compound & system & method & remark & result \\
\hline
wurtzite CdSe, space group P6₃mc (No. 186), doped with Ga at 2.78% of the Cd sites (4.9×10^20 cm^-3) & ordered doping with neutral centers, lattice parameters constrained to undoped r2SCAN+rVV10 values, excluding spin-orbit coupling & LAK on r2SCAN geometries & not checked against measurements & EF − EC 0.972 eV \\
cubic SrTiO3 (Pm-3m) with La on 3.7% of the Sr sites (6.2×10²⁰ cm⁻³) & periodic array of neutral dopants, at the undoped r2SCAN lattice, no spin-orbit coupling & TASK on r2SCAN geometries & not checked against measurements; forms that distort the whole host were lower & EF − EC 0.102 eV \\
In-doped MgZnO₂ (Pmc2₁), 6.25% In_Zn, 1.3×10²¹ cm⁻³ & chemically ordered alloy, periodic neutral impurities, r2SCAN lattice of the undoped host, spin-orbit coupling neglected & r2SCAN & not checked against measurements & EF relative to the CB edge (undoped host, equal number of excess electrons, jellium countercharge) 1.101 eV \\
diamond (Fd-3m) with As on 0.781% of the C sites (1.4×10²¹ cm⁻³) & periodic array of neutral dopants, at the undoped r2SCAN lattice, no spin-orbit coupling & r2SCAN & not checked against measurements & EF − EC (rigid-band approximation, undoped host at the same electron concentration) 0.271 eV; density of states at EF with the host bands unperturbed and EF shifted to give the same electron concentration 7.9e+21 per eV per cm³ \\
Ti-doped InGaZnO₄ (R3m, 25% of Zn sites substituted, 3.1×10²¹ cm⁻³) & Ga and Zn ordered into separate layers, periodic C1h impurity centers in the neutral charge state, lattice vectors from r2SCAN before doping, SOC off & HSE06 on r2SCAN geometries & not checked against measurements; another form is close in energy, and other methods may prefer it & EF − EC (rigid-band approximation, undoped host at the same electron concentration) 2.006 eV; density of states at EF with the host bands unperturbed and EF shifted to give the same electron concentration 3.2e+21 per eV per cm³ \\
S-doped AlP (F-43m, 6.25% of P sites substituted, 1.5×10²¹ cm⁻³) & periodically repeated neutral dopants, lattice constants fixed at the undoped r2SCAN values, no SOC & r2SCAN & not checked against measurements & EF − EC (rigid-band approximation, undoped host at the same electron concentration) 0.517 eV; density of states at EF with the host bands unperturbed and EF shifted to give the same electron concentration 5.4e+21 per eV per cm³ \\
F-doped cubic SrTiO₃ (Pm-3m) with 2.08% of the O sites substituted (1.0×10²¹ cm⁻³) & periodically repeated neutral dopants, lattice constants fixed at the undoped r2SCAN values, no SOC & r2SCAN & not checked against measurements; forms that distort the whole host were lower & EF − EC (rigid-band approximation, undoped host at the same electron concentration) 0.151 eV; density of states at EF with the host bands unperturbed and EF shifted to give the same electron concentration 1.3e+22 per eV per cm³ \\
MgZnO2 (Pmc21) with W on 3.12% of the Mg sites (6.6×10²⁰ cm⁻³) & ordered alloy, periodic array of neutral dopants, at the undoped r2SCAN lattice, site symmetry m, no spin-orbit coupling & r2SCAN & not checked against measurements; another form is close in energy, and other methods may prefer it & EF − EC 0.620 eV \\
Ce-doped MgZnO₂ (Pmc2₁), 12.5% Ce_Mg, 2.6×10²¹ cm⁻³ & chemically ordered alloy, periodic neutral impurities, r2SCAN lattice of the undoped host, spin-orbit coupling neglected & LAK on r2SCAN geometries & not checked against measurements; the Fermi level is uncertain & EF − EC 1.371 eV \\
Zn2SnO4 (P4122) with Al on 12.5% of the Zn sites (3.1×10²¹ cm⁻³) & periodic array of neutral dopants, site beside 6 O, at the undoped r2SCAN lattice, no spin-orbit coupling & LAK on r2SCAN geometries & not checked against measurements & EF relative to the CB edge (undoped host, equal number of excess electrons, jellium countercharge) 1.916 eV \\
O-doped cubic BN (F-43m) with 3.12% of the N sites substituted (2.7×10²¹ cm⁻³) & periodically repeated neutral dopants, lattice constants fixed at the undoped r2SCAN values, no SOC & TASK on r2SCAN geometries & not checked against measurements & EF relative to the CB edge (undoped host, equal number of excess electrons, jellium countercharge) 0.790 eV \\
Si-doped BP (F-43m, 6.25% of B sites substituted, 2.7×10²¹ cm⁻³) & periodically repeated neutral dopants, lattice constants fixed at the undoped r2SCAN values, no SOC & TASK on r2SCAN geometries & not checked against measurements & EF − EC (rigid-band approximation, undoped host at the same electron concentration) 0.496 eV; density of states at EF with the host bands unperturbed and EF shifted to give the same electron concentration 8.7e+21 per eV per cm³ \\
wurtzite CdS (P63mc) with Br on 1.39% of the S sites (2.8×10²⁰ cm⁻³) & periodic array of neutral dopants, at the undoped r2SCAN+rVV10 lattice, no spin-orbit coupling & TASK on r2SCAN geometries & not checked against measurements & EF relative to the CB edge (undoped host, equal number of excess electrons, jellium countercharge) 0.574 eV \\
cubic BN (F-43m) with S on 3.12% of the N sites (2.7×10²¹ cm⁻³) & periodic array of neutral dopants, at the undoped r2SCAN lattice, no spin-orbit coupling & r2SCAN & not checked against measurements & EF − EC (rigid-band approximation, undoped host at the same electron concentration) 0.741 eV; density of states at EF with the host bands unperturbed and EF shifted to give the same electron concentration 5.8e+21 per eV per cm³ \\
Ce-doped In₂O₃ (Ia-3, 9.5×10²⁰ cm⁻³, 3.12% of In sites substituted) & dopants: neutral and periodic, site neighbors: 6 O, lattice: undoped r2SCAN, site symmetry: 2, SOC: off & TASK on r2SCAN geometries & not checked against measurements; another form is close in energy, and other methods may prefer it; dopant states pin the Fermi level, so the carrier count is an estimate & EF − EC (rigid-band approximation, undoped host at the same electron concentration) 0.607 eV; density of states at EF with the host bands unperturbed and EF shifted to give the same electron concentration 9.2e+20 per eV per cm³ \\
Sn-doped BP (F-43m, 6.25% of B sites substituted, 2.7×10²¹ cm⁻³) & periodically repeated neutral dopants, lattice constants fixed at the undoped r2SCAN values, no SOC & LAK on r2SCAN geometries & not checked against measurements; the Fermi level is uncertain & EF − EC 0.481 eV \\
cubic ZnS (F-43m) with Al on 6.25% of the Zn sites (1.6×10²¹ cm⁻³) & periodic array of neutral dopants, at the undoped r2SCAN lattice, no spin-orbit coupling & LAK on r2SCAN geometries & not checked against measurements; the Fermi level is uncertain; the sampled k-points may miss some valleys & EF − EC 1.048 eV \\
Pmc2₁ MgZnO₂ with an Ce-for-Mg substitution level of 3.12% (6.6×10²⁰ cm⁻³) & chemically ordered alloy, periodic neutral impurities, r2SCAN lattice of the undoped host, spin-orbit coupling neglected & TASK on r2SCAN geometries & not checked against measurements & EF − EC 0.656 eV \\
hydrogen-doped α-Ga₂O₃, R-3c, with H substituting for 1.04% of the O atoms (6.5×10²⁰ /cm³) & periodically repeated neutral dopants, lattice constants fixed at the undoped r2SCAN values, no SOC & TASK on r2SCAN geometries & not checked against measurements & EF relative to the CB edge (undoped host, equal number of excess electrons, jellium countercharge) 0.825 eV \\
InGaZnO4 (R3m) with Sn on 4% of the Zn sites (4.9×10²⁰ cm⁻³) & crystal with Ga and Zn in separate layers, periodic array of neutral dopants, at the undoped r2SCAN lattice, no spin-orbit coupling & LAK on r2SCAN geometries & not checked against measurements & EF − EC (rigid-band approximation, undoped host at the same electron concentration) 1.107 eV; density of states at EF with the host bands unperturbed and EF shifted to give the same electron concentration 1.7e+21 per eV per cm³ \\
Hf-doped α-Ga₂O₃ (R-3c) with 3.12% of the Ga sites substituted (1.3×10²¹ cm⁻³) & periodically repeated neutral dopants, lattice constants fixed at the undoped r2SCAN values, no SOC & HSE06 on r2SCAN geometries & not checked against measurements & EF relative to the CB edge (undoped host, equal number of excess electrons, jellium countercharge) 1.335 eV \\
Si3Ge (P-4m2) with As on 1.04% of the Si sites (3.8×10²⁰ cm⁻³) & ordered alloy, periodic array of neutral dopants, site beside 2 Si and 2 Ge, at the undoped r2SCAN lattice, site symmetry mm2, no spin-orbit coupling & r2SCAN & not checked against measurements; another form is close in energy, and other methods may prefer it & EF − EC (rigid-band approximation, undoped host at the same electron concentration) 0.299 eV; density of states at EF with the host bands unperturbed and EF shifted to give the same electron concentration 3.1e+21 per eV per cm³ \\
Br-doped ZnTe (F-43m, 6.25% of Te sites substituted, 1.1×10²¹ cm⁻³) & ordered doping with neutral centers, lattice parameters constrained to undoped r2SCAN+rVV10 values, excluding spin-orbit coupling & r2SCAN & not checked against measurements; the sampled k-points may miss some valleys & EF relative to the CB edge (undoped host, equal number of excess electrons, jellium countercharge) 0.689 eV \\
BP (F-43m) with Ge on 6.25% of the B sites (2.7×10²¹ cm⁻³) & periodic array of neutral dopants, at the undoped r2SCAN lattice, no spin-orbit coupling & HSE06 on r2SCAN geometries & not checked against measurements; the Fermi level is uncertain & EF − EC 0.499 eV \\
Si-doped α-Ga₂O₃ (R-3c) with 6.25% of the Ga sites substituted (2.6×10²¹ cm⁻³) & periodically repeated neutral dopants, lattice constants fixed at the undoped r2SCAN values, no SOC & HSE06 on r2SCAN geometries & not checked against measurements & EF − EC 1.889 eV \\
Ta-doped In₂O₃ (Ia-3, 4.8×10²⁰ cm⁻³, 1.56% of In sites substituted) & dopants: neutral and periodic, site neighbors: 6 O, lattice: undoped r2SCAN, site symmetry: 2, SOC: off & TASK on r2SCAN geometries & not checked against measurements; another form is close in energy, and other methods may prefer it & EF relative to the CB edge (undoped host, equal number of excess electrons, jellium countercharge) 1.119 eV \\
Y-doped cubic SrTiO₃ (Pm-3m) with 12.5% of the Sr sites substituted (2.1×10²¹ cm⁻³) & periodically repeated neutral dopants, lattice constants fixed at the undoped r2SCAN values, no SOC & LAK on r2SCAN geometries & not checked against measurements; forms that distort the whole host were lower & EF − EC 0.225 eV \\
InGaZnO4 (R3m) with Y on 6.25% of the Zn sites (7.7×10²⁰ cm⁻³) & crystal with Ga and Zn in separate layers, periodic array of neutral dopants, at the undoped r2SCAN lattice, no spin-orbit coupling & LAK on r2SCAN geometries & not checked against measurements & EF − EC (rigid-band approximation, undoped host at the same electron concentration) 0.971 eV; density of states at EF with the host bands unperturbed and EF shifted to give the same electron concentration 1.5e+21 per eV per cm³ \\
bulk GaP (F-43m) in which 1.56% of the phosphorus sites are occupied by tellurium (impurity density 3.9×10²⁰ cm⁻³) & periodically repeated neutral dopants, lattice constants fixed at the undoped r2SCAN values, no SOC & TASK on r2SCAN geometries & not checked against measurements; the sampled k-points may miss some valleys & EF relative to the CB edge (undoped host, equal number of excess electrons, jellium countercharge) 0.147 eV \\
InGaZnO4 (R3m) with Ta on 6.25% of the Zn sites (7.7×10²⁰ cm⁻³) & crystal with Ga and Zn in separate layers, periodic array of neutral dopants, at the undoped r2SCAN lattice, site symmetry m, no spin-orbit coupling & LAK on r2SCAN geometries & not checked against measurements & EF − EC (rigid-band approximation, undoped host at the same electron concentration) 1.702 eV; density of states at EF with the host bands unperturbed and EF shifted to give the same electron concentration 2.7e+21 per eV per cm³ \\
BP (F-43m) with S on 3.12% of the P sites (1.3×10²¹ cm⁻³) & periodic array of neutral dopants, at the undoped r2SCAN lattice, no spin-orbit coupling & HSE06 on r2SCAN geometries & not checked against measurements & EF relative to the CB edge (undoped host, equal number of excess electrons, jellium countercharge) 0.312 eV \\
silicon-doped GaAlAs₂ (P-4m2) with [Si_Ga] = 1.4×10²¹ cm⁻³ (12.5% of that sublattice) & chemically ordered alloy, periodic neutral impurities, r2SCAN lattice of the undoped host, spin-orbit coupling neglected & TASK on r2SCAN geometries & not checked against measurements & EF − EC (rigid-band approximation, undoped host at the same electron concentration) 0.586 eV; density of states at EF with the host bands unperturbed and EF shifted to give the same electron concentration 6.9e+21 per eV per cm³ \\